First-principles data

| Formula | Space group | Functional | Remark | Result |
|---|---|---|---|---|
| strontium copper antimonide (SrCu2Sb2) | I4/mmm, No. 139 | r2SCAN meta-GGA | - | daylight through a 10 nm film 30 % |
| Ba2Cu2O5 | Pna21 | r2SCAN+SOC | The undoped crystal's own electrons and holes change the coefficient by 10 μV/K or more up to 10¹⁹ per cm³ at 900 K, and the second set's often at heavier doping and lower temperature too. Those values, of which some even have their sign reversed, hang on the gap, and on giving electrons and holes the same relaxation time. r2SCAN usually makes a gap too narrow; The holes are so heavy that they may hop rather than move in bands, which the calculation assumes | undoped Seebeck coefficient (a, 600 K) -1046 μV/K; undoped Seebeck coefficient (b, 900 K) 139 μV/K |